Compound	System	Functional	Remark	Result
solid Sb2Cl10 (SMILES [Cl][Sb-]1([Cl])([Cl])([Cl])[Cl+][Sb-]([Cl])([Cl])([Cl])([Cl])[Cl+]1)	molecular crystal, space group P21/c, 4 formula units per primitive cell	r2SCAN+rVV10//rev-vdW-DF2	the same calculation in rev-vdW-DF2 missed its lab check on differences between like compounds; melting and decomposition are ignored	log10 vapour pressure (Pa) at -25 °C -0.7; log10 vapour pressure (Pa) at 25 °C 1.9; log10 vapour pressure (Pa) at 75 °C 3.8; sublimation point at 1 Torr 302 K
solid compound Al(C7H13N)Cl2H (C7H13N denotes the species with SMILES C1CN2CCC1CC2)	molecular crystal, space group P21/c, hypothetical packing copied from the Ga analogue	rev-vdW-DF2	this method missed its lab check on differences between like compounds; melting and decomposition are ignored; this method overstates metal-organics' vapor pressures, on average over tenfold; this functional's sublimation energies depend on the pseudopotentials	log10 vapour pressure (Pa) at 25 °C -3.6; log10 vapour pressure (Pa) at 100 °C 0.1; log10 vapour pressure (Pa) at 150 °C 1.9; log10 vapour pressure (Pa) at 200 °C 3.2; sublimation point at 1 Torr 431 K